Computed values

| Compound | Space group | Theory | Density of states within about 0.2 eV of the Fermi energy [states/eV per atom] |
|---|---|---|---|
| CdIn3Rh2 | Fmmm, #69 | LDA | 0.470 |